Computed values

unpassivated germanium (100) in the p(2×2) tilted-dimer structure, Br atom (bonded to Ge of the surface) of reacted HBr (split into Br (on Ge) and H (on Ge)), areal coverage of 0.78 per square nanometer
functional: r²SCAN+rVV10
remark: other products may be lower
Br–Ge(surf) bond length: 2.35 Å
vertical position with respect to the top non-H surface atom prior to adsorption: 1.7 Å